{"formula": "Pd2Al3", "sg": "No. 164", "case": "off-center C_Al, Al 1a site", "xc": "r²SCAN", "remark": "not checked against measurements", "formation energy relative to the most stable C site in the extreme Pd-rich limit, where a native defect has zero formation energy [eV]": 2.03, "formation energy relative to the most stable C site in the extreme Al-rich limit, where a native defect has zero formation energy [eV]": 3.69, "formation energy above that of the most favorable C site, for chemical potentials at the middle of their allowed range [eV]": 2.81}